tetragonal Ce$_5$Si$_3$ [I4/mcm]; HSE06; density of states within about 0.4 eV of the Fermi level: 0.826 states/eV per atom; spin polarisation near the Fermi level: 33.59 %; largest spin moment on one atom: 0.989 μB